DFT results

Formula, Symmetry, System, Theory, Result
TiO2, P3221, -0.8% biaxial strain in the (0001) plane, Buckingham (force field), lowest ω_opt(Γ) (< 0 if imaginary) 52.92 1/cm
VNbTaN₃, "P-6, #174", -, PET-OMat-S (machine-learned potential), lowest ω_opt(Γ) (< 0 if imaginary) 165.4 1/cm
SiGe₇, "P-43m, #215", -, MACE-MPA-0 (machine-learned potential), lowest ω_opt(Γ) (< 0 if imaginary) 81.07 1/cm
Ti3Ta3Al2C4, P-3m1, -, PET-OMat-S (machine-learned potential), lowest ω_opt(Γ) (< 0 if imaginary) 53.45 1/cm
K3TaO8, I-42m, +0.75% biaxial strain in the (001) plane, r²SCAN+D3(BJ)-ATM, lowest ω_opt(Γ) (< 0 if imaginary) 45.47 1/cm; one-third of the trace of the high-frequency dielectric tensor 2.617; long-wavelength index of refraction (isotropic average) 1.618; signed birefringence (nε − nω) 0.022
ScBAs₂, "Amm2, #38", -, SevenNet-0 (machine-learned potential), lowest ω_opt(Γ) (< 0 if imaginary) -269.9 1/cm
lithium indium oxide, "P-6m2, #187", -, DFT (PBE), lowest ω_opt(Γ) (< 0 if imaginary) 172.8 1/cm
AlGaP₂, "P3m1, #156", +1.6% uniaxial strain along [0001], GFN1-xTB (tight binding), lowest ω_opt(Γ) (< 0 if imaginary) 83.86 1/cm
Al₄SbPAs₂, "Pm, #6", -, PET-MAD-S 1.6 (machine-learned potential), lowest ω_opt(Γ) (< 0 if imaginary) 59.14 1/cm
cubic SrTiO3, Pm-3m, -, CHGNet 0.3.0 (machine-learned potential), lowest ω_opt(Γ) (< 0 if imaginary) -49.93 1/cm
InSbSeTe2, -, sheet, DFT (PBEsol), lowest ω_opt(Γ) (< 0 if imaginary) 22.64 1/cm
Cd₆S₄SeTe, "P3m1, #156", -, Stillinger-Weber (force field), lowest ω_opt(Γ) (< 0 if imaginary) 36.64 1/cm